Task: estimate the DFT-PBEsol result for the Ti3Nb2Al2 (0001) surface (space group R-3m) (13.3 Å thick film).
Answer: surface formation energy 2.65 J m-2

Q: What does DFT-r2SCAN give for the (110) surface of InNiSb (space group F-43m) (10.9 Å film)?
A: The surface formation energy is 0.67 J m-2.

Task: estimate the DFT-PBEsol result for the (110) surface of HfSnS3Se (space group Imm2) (15.6 Å film).
Answer: surface formation energy 0.40 J m-2

Q: What does MACE-MPA-0 (machine-learned potential) give for the MoCo2Pt (100) surface (space group I-4m2) (3.7 Å thick film)?
A: The surface formation energy is 2.41 J m-2.

Task: estimate the DFT-r2SCAN result for the Fe3Co2Ni (11-20) surface (space group P3m1) (4.9 Å thick film) (remark: not the ground state).
Answer: surface formation energy 2.38 J m-2

Task: estimate the PET-OMat-S (machine-learned potential) result for the Ti5Co6Zn (001) surface (space group Immm) (6.2 Å thick film).
Answer: surface formation energy 2.06 J m-2

Q: What does DFT-HSE06 give for the Ta5Mn4Fe (110) surface (space group P4/mmm) (8.6 Å thick film) (remark: doubtful: it includes the strain energy of another functional's geometry)?
A: The surface formation energy is 2.73 J m-2.

Task: estimate the WC result for the (11-20) surface of MgCu2Se2 (space group R-3m) (15.7 Å film) (remark: doubtful: it includes the strain energy of another functional's geometry).
Answer: surface formation energy 0.51 J m-2